Computed values

Q: What does HSE06 give for a Li substitutional on Ir in B2 IrAl (1 of 16 replaced)?
A: The density of states within about 0.4 eV of the Fermi level is 0.121 states/eV per atom.

Task: estimate the r2SCAN+D3(BJ) result for a neutral Pt monovacancy (next to 4 Ir and 8 Pt) in Ir₄Pt₅ [I4/mmm, #139] (27 atoms per supercell).
Answer: density of states within about 0.4 eV of the Fermi level 1.236 states/eV per atom

Q: What does r2SCAN+rVV10 give for a Bi substitutional on Mo in MoReSn₂S₈ [P-6m2, #187] (1 of 4 replaced) (remark: doubtful: the cells may differ in a second way, such as a distortion that only some of them made, so their differences needn't come from the stated change)?
A: The density of states within about 0.4 eV of the Fermi level is 0.209 states/eV per atom.

Task: estimate the WC result for a Ni substitutional on Al in Y₃ZnAl₂ [P4/mmm, #123] (1 of 8 replaced).
Answer: density of states within about 0.4 eV of the Fermi level 0.681 states/eV per atom

Task: estimate the HSE06 result for Ti₂AlN [R3m, #160].
Answer: density of states within about 0.4 eV of the Fermi level 0.339 states/eV per atom

Task: estimate the mBEEF result for a neutral C interstitial in Mg₂Pt₃Ga₂ [R-3m, #166] (28 atoms per supercell).
Answer: density of states within about 0.4 eV of the Fermi level 0.289 states/eV per atom

Q: What does r²SCAN give for a Ge substitutional on Si in NpPd₂Si₂ [I4/mmm, #139] (1 of 10 replaced) (remark: not the ground state)?
A: The density of states within about 0.4 eV of the Fermi level is 0.808 states/eV per atom, the spin polarisation near the Fermi level is 27.60 %, the net spin moment of the cell is 19.62 μB and the largest spin moment on one atom is 3.720 μB.

Q: What does r²SCAN give for an Au substitutional on Co in γ′-TiCo₃ (1 of 24 replaced) (remark: doubtful)?
A: The density of states within about 0.4 eV of the Fermi level is 0.710 states/eV per atom, the spin polarisation near the Fermi level is -88.31 %, the net spin moment of the cell is 20.2 μB and the largest spin moment on one atom is 1.388 μB.

Q: What does r2SCAN+SOC give for a Zn substitutional on Ag in AgCu₆ [R-3, #148] (1 of 4 replaced)?
A: The density of states within about 0.4 eV of the Fermi level is 0.283 states/eV per atom.

Task: estimate the HSE06 result for a P substitutional on C (site 5 of 5) in Si₆C₅Ge [Pm, #6] (dopant: P, 5%).
Answer: density of states within about 0.4 eV of the Fermi level 0.094 states/eV per atom

Q: What does PBEsol give for an In substitutional on Pd (3-fold site) in Sr₂Pd₄As₃ [I-4m2, #119] (1 of 20 replaced)?
A: The density of states within about 0.4 eV of the Fermi level is 0.399 states/eV per atom.

Task: estimate the r2SCAN+rVV10 result for a neutral Sb monovacancy in CaFe₄Sb₁₂ skutterudite (34 atoms per supercell).
Answer: density of states within about 0.4 eV of the Fermi level 0.448 states/eV per atom, spin polarisation near the Fermi level -49.14 %, net spin moment of the cell 8.463 μB and largest spin moment on one atom 2.458 μB

Q: What does r²SCAN give for a Zn substitutional on Cu in Co₄NiCu [P-6, #174] (1 of 6 replaced)?
A: The density of states within about 0.4 eV of the Fermi level is 0.815 states/eV per atom, the spin polarisation near the Fermi level is -65.67 % and the largest spin moment on one atom is 1.906 μB.

Q: What does PBEsol give for an Ag substitutional on Ni (site 2 of 4) in Pd₃Ni₇ [P-6m2, #187] (dopant: Ag, 14.3%)?
A: The density of states within about 0.4 eV of the Fermi level is 1.525 states/eV per atom, the spin polarisation near the Fermi level is -56.13 %, the net spin moment of the cell is 4.573 μB and the largest spin moment on one atom is 0.803 μB.

Q: What does r2SCAN+D3(BJ) give for an In substitutional on Al (7-fold site) in Mg₂La₃Al₇ [R-3m, #166] (1 of 28 replaced)?
A: The density of states within about 0.4 eV of the Fermi level is 0.403 states/eV per atom.

Q: What does PBEsol give for a neutral C vacancy in Ta4SnC2As [P-6m2] (32-atom cell)?
A: The density of states within about 0.4 eV of the Fermi level is 0.393 states/eV per atom.

Q: What does r²SCAN give for a neutral Ag monovacancy (site 4 of 5) in Ag₅Cu₄ [I4mm, #107] (36 atoms per supercell)?
A: The density of states within about 0.4 eV of the Fermi level is 0.285 states/eV per atom.

Q: What does HISS give for a Pb substitutional on Sn in La₂SnGe₂ [P4/mbm, #127] (1 of 6 replaced)?
A: The density of states within about 0.4 eV of the Fermi level is 0.338 states/eV per atom.

Task: estimate the MGGAC result for a neutral vanadium monovacancy in VMoMn₄ [F-43m, #216] (24 atoms per supercell).
Answer: density of states within about 0.4 eV of the Fermi level 1.255 states/eV per atom

Q: What does TM give for Nb substituting for Ti in L12 TiPd3 [Pm-3m] (1 in 8) (remark: doubtful)?
A: The density of states within about 0.4 eV of the Fermi level is 1.032 states/eV per atom.

Q: What does GFN1-xTB (tight binding) give for a neutral Mo-on-S antisite (site 5 of 8) in TaWMo2S8 [Pm] (24-atom cell) (remark: doubtful: it relaxed to a cell whose proportions differ from the given one's by over 8%)?
A: The density of states within about 0.4 eV of the Fermi level is 0.424 states/eV per atom.

Task: estimate the optB88-vdW result for a Ni substitutional on Ga in D03 Fe₃Ga (dopant: Ni, 12.5%).
Answer: density of states within about 0.4 eV of the Fermi level 1.084 states/eV per atom, spin polarisation near the Fermi level -27.30 %, net spin moment of the cell 48.82 μB and largest spin moment on one atom 2.318 μB

Q: What does r²SCAN give for Ti3TaNb2GeSi2 [Amm2]?
A: The density of states within about 0.4 eV of the Fermi level is 0.736 states/eV per atom, the shear modulus (Hill average) is 91.75 GPa, the Young's modulus (Hill average) is 234.9 GPa, the energy of mixing from Ti3Nb3GeSi2 and Ti3Ta3GeSi2 in the P-62m structure is -0.148 meV/atom, the Poisson's ratio (Hill average) is 0.280 and the longitudinal speed of sound in a polycrystal is 6.381 km/s.

Task: estimate the PBEsol result for a substitutional La impurity (14-fold site) in titanium [P6/mmm, #191] (dopant: La, 2.78%).
Answer: density of states within about 0.4 eV of the Fermi level 1.228 states/eV per atom

Q: What does LDA give for NiCu₂Al₂ [R3m, #160]?
A: The density of states within about 0.4 eV of the Fermi level is 0.495 states/eV per atom.

Q: What does SCAN+rVV10 give for copper gallium ditelluride [P3m1, #156] (remark: doubtful: the average over energy may be far from the value at the Fermi level itself, and can even change the other way)?
A: The density of states within about 0.4 eV of the Fermi level is 0.237 states/eV per atom.

Q: What does PBEsol give for a Cu substitutional on Rh (site 1 of 2) in NbRh [Pmma, #51] (1 of 12 replaced)?
A: The density of states within about 0.4 eV of the Fermi level is 0.865 states/eV per atom.

Q: What does r²SCAN give for La₂Fe₂CSi₂ [C2/m, #12]?
A: The density of states within about 0.4 eV of the Fermi level is 0.488 states/eV per atom, the shear modulus (Hill average) is 57.35 GPa, the Young's modulus (Hill average) is 144.5 GPa, the Poisson's ratio (Hill average) is 0.260, the longitudinal speed of sound in a polycrystal is 5.380 km/s and the transverse speed of sound in a polycrystal is 3.063 km/s.

Q: What does HSE06 give for a Sb substitutional on Ge (site 4 of 4) in Sn₅Ge₇ [P-4m2, #115] (1 of 14 replaced)?
A: The density of states within about 0.4 eV of the Fermi level is 0.196 states/eV per atom.

Task: estimate the PBEsol result for LaAuGa6 [P4/mmm].
Answer: density of states within about 0.4 eV of the Fermi level 0.279 states/eV per atom

Q: What does optB88-vdW+U give for Ir substituting for Fe (site 1 of 2) in 6H-BaFeO3 [P63/mmc] (1 in 6)?
A: The density of states within about 0.4 eV of the Fermi level is 0.322 states/eV per atom, the spin polarisation near the Fermi level is 25.66 %, the net spin moment of the cell is 20.93 μB and the largest spin moment on one atom is 4.264 μB.

Q: What does BEEF-vdW give for LaCuO₃ [R-3c, #167]?
A: The density of states within about 0.4 eV of the Fermi level is 0.269 states/eV per atom.